Calculated properties

Calculations on monoclinic Ga₈Sn₃Te₁₇ [Pm] with r²SCAN+rVV10 yield a bulk modulus of 20 GPa. With r2SCAN meta-GGA, we obtain for the (10-1) surface of Ca2AlSbO6 [P21/c] a surface energy σ of 1.62 J/m2.